Simulation summary

α-quartz SiO2 in P3221 by PBEsol => energy relative to the C2/c structure -1.10 meV/atom
paraelectric NbLiO3 in R-3c by WC => energy relative to the C2/c structure -29.29 meV/atom